Li4AgInSn2 in R-3m, [11-20] axis strained uniaxially by -0.75%
functional: LDA
calculated band gap: 0.0 eV

InGa2AlS6 in Cm
functional: PBE
calculated band gap: 1.2 eV

Sn4ZnS5 in I4/mmm, lattice parameters set to Sn4ZnSe5 values
functional: LAK
calculated band gap: 1.0 eV

Li2NbSbO6 in R3, R3 order with 77% unlike pairs
functional: HSE06@PBE
calculated band gap: 4.8 eV